[PBEsol] tetragonal BaLiTeF(100) slab (P4/nmm), film 8.9 angstroms in thickness: surface energy = 0.59 J/m2
[PET-OMat-S (machine-learned potential)] zinc-blende gallium(III) arsenide (F-43m), neutral missing As atom, 32-site supercell, μ_As at the As-rich limit: formation energy = 3.00 eV